non-crystalline InGaZnO4 formed by cooling at 270 kelvin per picosecond, O atom (bonded to 1 In, 1 Ga and 1 Zn; 3.97 Å from the defect) at an O vacancy (charge +2; the missing O was bonded to 1 In, 1 Ga and 1 Zn; nearest metals Zn at 1.7 Å, In at 2.1 Å, Ga at 2.9 Å, Zn at 3.2 Å and Zn at 3.5 Å); r²SCAN (remark: not checked against measurements; a learned potential made the glass; includes a lasting rearrangement of the glass; without the cell's charged background, about 0.2 eV higher per unit of positive charge; with the core hole its sign may differ); initial-state O 1s binding-energy shift (relative to its element's mean in the defect-free film) 0.66 eV; initial-state O 1s binding-energy shift (relative to the same atom without the defect) 0.14 eV